Calculated properties

LiNbO3-type LiUO3 by PBEsol => length of lattice vector a 5.412 Å, lattice parameter c 14.88 Å
triclinic K2LiBO3 (P1), P-on-O substitution (site 3 of 3), 1 in every 18 substituted by r²SCAN => total magnetic moment per cell 1 μ_B, maximum site-projected spin moment 0.286 μ_B